[DFT-PBEsol] monoclinic CuCrOS (space group No. 6), neutral chromium vacancy (V_Cr) (6-fold site), 32-site supercell, all Δμ = 0 relative to the elemental phases: E_form = 1.69 eV
[DFT (LDA)] monoclinic GeSi2O6 (space group No. 5), neutral silicon-on-germanium antisite (Si_Ge), 36-site supercell, all Δμ = 0 relative to the elemental phases (remark: doubtful: it includes the strain energy of another functional's geometry): E_form = -3.87 eV
[DFT-r2SCAN] triclinic Al13Os4 (space group No. 2), neutral aluminum vacancy (V_Al) (site 4 of 7), Os-rich limit, 34-atom supercell: E_form = 0.95 eV
[DFT-r2SCAN] cubic Nb6BiSb (space group No. 200), neutral niobium vacancy (V_Nb), 32-site supercell, all Δμ = 0 relative to the elemental phases: E_form = 2.37 eV
[DFT-PBEsol] rhombohedral TiNbCN (space group No. 160), neutral titanium-on-niobium antisite (Ti_Nb), 28-site supercell, all Δμ = 0 relative to the elemental phases: E_form = -0.99 eV
[TPSS] monoclinic Ge2STe (space group No. 8), neutral tellurium-on-sulfur antisite (Te_S) (site 1 of 2), 32-site supercell, all Δμ = 0 relative to the elemental phases (remark: doubtful: it includes the strain energy of another functional's geometry): E_form = 0.72 eV
[rSCAN] W3Ge2Si4 (space group Fmm2), neutral Si vacancy (next to 4 Ge, 1 Si and 5 W), 27-atom cell, from the pure elements (remark: doubtful: it includes the strain energy of another functional's geometry): E_form = 1.86 eV
[rev-vdW-DF2] trigonal NiTeSe (space group No. 156), neutral selenium vacancy (V_Se), 27-site supercell, all Δμ = 0 relative to the elemental phases: E_form = 1.35 eV
[DFT (LDA)] BeCd4Zn3Te8 (space group Pm), neutral Zn vacancy (site 1 of 3), 32-atom cell, from the pure elements (remark: doubtful): E_form = 1.96 eV
[DFT-r2SCAN] WO3 (space group Pm-3m), neutral W vacancy, 32-atom cell, W-rich (remark: doubtful: it includes the strain energy of another functional's geometry): E_form = 19.30 eV
[SevenNet-0 (machine-learned potential)] L12 PdAu3 (space group Pm-3m), neutral Pd-on-Au antisite, 32-atom cell, Au-rich: E_form = 0.26 eV
[PBE+D3(BJ)] trigonal MgZn2O3 (space group No. 156), neutral oxygen vacancy (V_O) (site 5 of 6), 36-site supercell, all Δμ = 0 relative to the elemental phases (remark: doubtful: it includes the strain energy of another functional's geometry): E_form = 3.63 eV
[revPBE] monoclinic LaYNb2O8 (space group No. 5), neutral copper interstitial defect (Cu_i), 24-site supercell, all Δμ = 0 relative to the elemental phases (remark: doubtful: it includes the strain energy of another functional's geometry): E_form = 4.08 eV
[PET-MAD-S 1.6 (machine-learned potential)] GaAl3As4 (space group P2/m), neutral Al-on-As antisite (next to 5 Al and 1 Ga), 32-atom cell, from the pure elements: E_form = 1.56 eV
[DFT-PBEsol] ZrMo2 (space group I41/amd), neutral Zr vacancy, under -0.8% of biaxial strain in the (001) plane, 24-atom cell, Mo-rich: E_form = 5.21 eV
[PET-OMat-S+D3(BJ) (machine-learned potential)] rhombohedral CdMnS2 (space group No. 160), neutral cadmium vacancy (V_Cd), 28-site supercell, all Δμ = 0 relative to the elemental phases: E_form = 2.27 eV